{"formula": "fluorinated monoclinic HfO2(-111), with 18.3 F per nm²", "case": "reaction Hf(acac)* + F* + Hacac(g) → Hf(acac)2* + HF(g) at a top Hf atom (originally bonded to 6 F; already out on the surface, 6.3 Å from its lattice site), in a rebuilt form of the surface, 1.31 nm² cell", "xc": "rev-vdW-DF2//r²SCAN+rVV10", "remark": "not checked against measurements; the surface has many rebuilt forms, and lower ones may exist; the surface is metastable, as it has a lower form", "reaction energy of the ligand's uptake [eV]": -0.59}